Simulation summary

[r2SCAN meta-GGA] tetragonal PbSiS₄ [I4̄, tetragonal] (remark: without LO-TO splitting): highest optical phonon frequency at Γ = 531 cm⁻¹
[GGA-PBEsol] FeSi-type RuGe, -2% uniaxial strain along [001]: ΔE vs. the undeformed cell = 2.983 meV atom⁻¹, axial stress under uniaxial loading (tensile positive) = -3.473 GPa
[HSE06+D3(BJ)] monoclinic Hf₂ZrTeS₄Se [Cm, monoclinic]: energy relative to the composition-weighted average of Hf₂ZrS₅Se and Hf₂ZrTe₅Se in their Cm forms = 10.46 meV atom⁻¹
[HSE06 hybrid DFT] In2AlP2As [P3m1]: computed lowest direct band-gap energy E_dir = 1.800 eV